* ordered Sc0.25Al0.75N [P3m1, trigonal], fixed GaAl3N4 cell: GW (G₀W₀@PBE) computed smallest direct gap 4.414 eV
* Nb2TaAsO10 [Pm, monoclinic]: GLLB-SC computed smallest direct gap 3.833 eV
* PdCs2I6 [I4/mmm, tetragonal], +0.5% isotropic strain within the (001) plane: HSE06@PBE computed smallest direct gap 1.276 eV
* rhombohedral TiBaO3 [R3m, rhombohedral], [0001] axis strained uniaxially by +1%: PBEsol+U computed smallest direct gap 3.374 eV [experiment: unstrained TiBaO3 (tetragonal, P4mm): smallest direct gap = 3.05 eV (single crystal, 298 K, from k^2 extrapolation, optical absorption edge)]
* AlN, [0001] axis strained uniaxially by +2%: GW (G₀W₀@PBEsol) computed smallest direct gap 5.733 eV [experiment: unstrained AlN (adamantine, P63mc): band gap = 6.2 eV (300 K)]
* GaInO3 [R-3, rhombohedral]: GGA-PBE computed smallest direct gap 1.723 eV [experiment: GaInO3 (β-Ga2O3 type, C2/m): band gap = 3.3 eV (approximate)]
* NbBiSr2O6 [Pmm2, orthorhombic], at 4 GPa: GGA-PBEsol computed smallest direct gap 1.737 eV
* Al6P5As [P3m1, trigonal], at 3 GPa: HSE06@PBE computed smallest direct gap 2.987 eV
* Al2Ga2InP5 [Imm2, orthorhombic], -2.4% isotropic strain within the (010) plane: revTPSS computed smallest direct gap 1.067 eV
* cubic perovskite CdCsF3, +2% isotropic strain within the (001) plane: HSE06@PBE computed smallest direct gap 6.422 eV
* CdSn2ZnO4 [P4mm], at 3 GPa: LDA computed smallest direct gap 0.510 eV
* CdI2-type HfS2: GW (G₀W₀@PBE) computed smallest direct gap 2.677 eV